According to optB88-vdW//rev-vdW-DF2, CH$_{2}$N* dissociation to CH$_{2}$* + N* on the RhAl(110) surface exposing both Al and Rh (remark: the same calculation in rev-vdW-DF2 missed its lab check) has an activation energy from the adsorbed reactant of 2.13 eV.
According to r2SCAN, a Na substitutional on Zn adjacent to a vacancy on the O sublattice in wurtzite zinc oxide (P6$_{3}$mc, no. 186) (charge -1) (remark: the vacancy's electrons may be shared out unevenly) has an average net Bader charge of 3 zinc atoms at a distance of 2.3 Å from the defect centre of 0.86 e, an average net Bader charge of 3 oxygen atoms at a distance of 2.7 Å from the defect centre of -1.30 e, a Bader effective charge of an individual O atom at a distance of 2.9 Å from the defect center of -1.28 e, an average net Bader charge of 4 oxygen atoms at a distance of 3.3 Å from the defect centre of -1.27 e, an average net Bader charge of 2 zinc atoms at a distance of 3.4 Å from the defect centre of 1.26 e and an average net Bader charge of 2 oxygen atoms at a distance of 3.8 Å from the defect centre of -1.27 e.
At the scalar-relativistic LDA level, the antimony–mercury neutral-atom pair in isolation (lowest electronic state found, relative to the separate atoms) (remark: not checked against measurements) shows a potential energy of interaction with the atoms 0.9 Å apart of 536.5 eV, a potential energy of interaction with the atoms 1 Å apart of 341.5 eV, a potential energy of interaction with the atoms 1.1 Å apart of 219.3 eV, a potential energy of interaction with the atoms 1.2 Å apart of 141.7 eV, a potential energy of interaction with the atoms 1.3 Å apart of 91.30 eV and a potential energy of interaction with the atoms 1.4 Å apart of 58.90 eV.
At the r2SCAN level, tetragonal (P42/nmc) ZrO$_{2}$ doped with 37.5 at.% Ce (cation basis) (stress-free, one quasi-random Zr20Ce12O64 cell) (remark: not checked against measurements; the tetragonal cell is distorted, and is tetragonal only on average) shows a one third of the trace of the optical dielectric tensor of 5.81.
At the r2SCAN level, N on O's site in amorphous In-Zn oxide (In:Zn = 1:3) (at an O site originally bonded to Zn at 1.98 Å, Zn at 2.03 Å, Zn at 2.04 Å, In at 2.06 Å, Fermi level at the conduction band minimum, against ½N2 and ½O2) (remark: a learned potential made the glass; not checked against measurements, and a related check on crystals missed; a single hole may be bound too weakly; one site in one model) shows an E^f (q = 0) of 4.60 eV.
At the ωB97M-V//ωB97X-D3(BJ) level, the gas-phase dissociative ionization e⁻ + V(NMe2)4 → V(NMe2)3 + NMe2⁺ + 2 e⁻ (remark: not checked against measurements; a ground state's spin is unsure; the ion is taken intact, though it has a lower isomer) shows a 0 K thermochemical threshold energy of 11.71 eV.
At the r2SCAN+rVV10 level, the reaction C3H9Si* + H2 → C3H10Si + H* at a full inhibitor layer of (dimethylamino)trimethylsilane (bound by SiMe3(NMe2) + H* → SiC3H9* + C2H7N; 2.8 per nm²) on amorphous SiO$_{2}$ with 4.1 OH/nm² (1.45 nm² cell) (remark: this method missed its lab check on layers' densities and losses; one patch of a glass that a learned potential made; the slab has a lower form) shows an activation barrier from the adsorbed state of 2.48 eV, a transition-state energy relative to the separated reactants of 2.46 eV, an energy of the adsorbed products relative to the separated reactants of 0.83 eV, a ΔE, separated reactants → separated products of 1.23 eV and a by-product desorption energy of 0.39 eV.
According to r2SCAN+rVV10, the reaction N-SiH2(NEt2)* + H → N-SiH(NEt2)* + H2 (hydrogen abstraction by a radical; following N-H* + SiH2(NEt2)2 → N-SiH2(NEt2)* + HNEt2; the grafted Si is bonded to one NH of the surface) on (0001) surface of β-Si$_{3}$N$_{4}$ covered with NH$_{2}$ (6.0 nm⁻²) and NH (6.0 nm⁻²) (1.50 nm² cell) has a reaction-induced change in the cell's outward surface dipole, with any gaseous byproduct removed, relative to the surface before the step of 0.00 e Å.
At the optB88-vdW//rev-vdW-DF2 level, CH3NH adsorbed on Si-terminated ZrSi2(021) (axes c < a < b) (remark: the same calculation in rev-vdW-DF2 missed its lab check) shows an energy of formation from CH$_{4}$(g), NH$_{3}$(g) and H$_{2}$(g) of -0.62 eV.
At the rev-vdW-DF2 level, SiCl$_{3}$N(CH$_{3}$)$_{2}$ surface species on a NiSi$_{2}$(111) slab with silicon termination shows an intramolecular C–N bond length of the adsorbed species of 1.47 Å, an intramolecular N–Si bond length of the adsorbed species of 1.72 Å and a longest intra-adsorbate Si-Cl bond length of 2.06 Å.
According to ωB97M-V//r2SCAN+rVV10, tricarbonyl(trimethylenemethane)ruthenium adsorbed on a-WO$_{3}$ surface (4.1 OH nm⁻²) representing the native oxide of tungsten (1.46 nm² cell) (remark: not checked against measurements; one patch of a glass that a learned potential made) has a non-dissociative adsorption energy (negative if bound) of -0.74 eV.
At the r2SCAN+rVV10//rev-vdW-DF2 level, the reaction IrF2* + H* → IrF* + HF* on Ir(211) precovered with 3.7 N per nm² (1.09 nm² cell) (remark: the same calculation in rev-vdW-DF2 missed its lab check on clean surfaces' barriers) shows an E$_{a}$,rev (from separately adsorbed products) of 0.50 eV and a transition-state energy relative to that on the clean surface, both referenced to the gas phase of 0.16 eV.